At the r2SCAN+rVV10 level, C14H16N2O (P-1) shows an electrons per atom (filled shells, C 2p) of 2.8, a band centre from the valence band top (filled shells, C 2p) of -5.09 eV, an electrons per atom (filled shells, H 1s) of 0.7, a band centre from the valence band top (filled shells, H 1s) of -5.53 eV, an electrons per atom (filled shells, O 2p) of 4.7 and a band centre from the valence band top (filled shells, O 2p) of -3.46 eV.

According to r2SCAN meta-GGA, Pt₄MgCa₂Si₃ (P-4m2) (remark: metallic, and in good metals electrons carry most of the heat) has a bulk over shear modulus of 5.29, a longitudinal sound speed of 4.16 km/s, a transverse sound speed of 1.62 km/s, a mean sound speed of 1.83 km/s, a Debye temperature of 208 K and a minimum lattice thermal conductivity of 0.60 W/(m K).

According to r2SCAN meta-GGA, Pd₃SrS₄ (Pm-3n) has an interband ε2 (3 eV) of 9.2 and an interband ε2 (5 eV) of 4.7.

According to r2SCAN meta-GGA, Al₂Ga₂YLa (P-3m1) has an electrons per atom (filled shells, Ga 4s) of 1.0, a band centre from the Fermi level (filled shells, Ga 4s) of -6.88 eV, an electrons per atom (filled shells, Ga 4p) of 2.5, a band centre from the Fermi level (filled shells, Ga 4p) of -2.30 eV, an electrons per atom (filled shells, Al 3p) of 2.2 and a band centre from the Fermi level (filled shells, Al 3p) of -2.53 eV.